Calculated properties

diffusion Monte Carlo on cohesion (with LDA's fixed nodes, against r²SCAN+rVV10) predicts that AsSe2 in C2 has a cohesive energy correction ΔE_coh from diffusion quantum Monte Carlo of -0.23 eV atom⁻¹.
diffusion Monte Carlo on cohesion (with LDA's fixed nodes, against r²SCAN) predicts that BaAl2Te2Se2 in Cccm has a cohesive energy correction ΔE_coh from diffusion quantum Monte Carlo of 0.08 eV atom⁻¹.
diffusion Monte Carlo on cohesion (with LDA's fixed nodes, against r²SCAN) predicts that α-CsSO2F has a cohesive energy correction ΔE_coh from diffusion quantum Monte Carlo of -0.08 eV atom⁻¹.
diffusion Monte Carlo on cohesion (with LDA's fixed nodes, against r²SCAN) gives CsLiMgS2 in I-4m2 a cohesive energy correction ΔE_coh from diffusion quantum Monte Carlo of 0.04 eV atom⁻¹.
diffusion Monte Carlo on cohesion (with LDA's fixed nodes, against r²SCAN) predicts that BaSrO2 in R-3m has a cohesive energy correction ΔE_coh from diffusion quantum Monte Carlo of -0.14 eV atom⁻¹.
diffusion Monte Carlo on cohesion (with LDA's fixed nodes, against r²SCAN) gives MgBeSi2P4 in I-4 a cohesive energy correction ΔE_coh from diffusion quantum Monte Carlo of -0.09 eV atom⁻¹.
diffusion Monte Carlo on cohesion (with LDA's fixed nodes, against r²SCAN) gives BaAl2Te4 in P4/nbm a cohesive energy correction ΔE_coh from diffusion quantum Monte Carlo of 0.12 eV atom⁻¹.
diffusion Monte Carlo on cohesion (with LDA's fixed nodes, against r²SCAN) gives Sr6P3N in Ia-3 a cohesive energy correction ΔE_coh from diffusion quantum Monte Carlo of -0.16 eV atom⁻¹.
diffusion Monte Carlo on cohesion (with LDA's fixed nodes, against r²SCAN) gives Sr2SiS4 in P21/m a cohesive energy correction ΔE_coh from diffusion quantum Monte Carlo of -0.03 eV atom⁻¹.
diffusion Monte Carlo on cohesion (with LDA's fixed nodes, against r²SCAN) gives NaSrP in P-62m a cohesive energy correction ΔE_coh from diffusion quantum Monte Carlo of -0.06 eV atom⁻¹.
diffusion Monte Carlo on cohesion (with LDA's fixed nodes, against r²SCAN) predicts that Ba2SeO5 in Fmm2 has a cohesive energy correction ΔE_coh from diffusion quantum Monte Carlo of -0.11 eV atom⁻¹.
diffusion Monte Carlo on cohesion (with LDA's fixed nodes, against r²SCAN) predicts that SrCaO2 in P4/mmm has a cohesive energy correction ΔE_coh from diffusion quantum Monte Carlo of -0.13 eV atom⁻¹.